First-principles data

- the reaction MoO(PhMe)* → Mo(PhMe)* + O* on Mo(110): rev-vdW-DF2 (remark: the saddle has no imaginary mode on a rigid slab) r(Mo···O) of the scissile bond in the transition structure 3.23 angstrom, Bader charge on the adsorbate in the transition state (net) -1.82 e, ΔE_ZPE‡ for the forward reaction -0.01 eV